HSE06-D3(BJ)//r²SCAN+rVV10 run on α-cristobalite SiO2(101) with 4.9 single Si-OH groups per nm², reaction O-SiMe3* + N2O → O-SiMe2(OMe)* + N2 (oxidant's insertion; following O-H* + SiMe3(NMe2) → O-SiMe3* + HNMe2; the grafted Si is bonded to one O of the surface), 1.63 nm² simulation cell (remark: not checked against measurements) finished: activation barrier (from the adsorbed state) = 2.93 eV, transition-state energy (relative to the separated reactants) = 2.64 eV, reverse barrier (from the adsorbed products) = 5.91 eV, overall barrier (largest rise from any state to a later one, desorption included) = 2.93 eV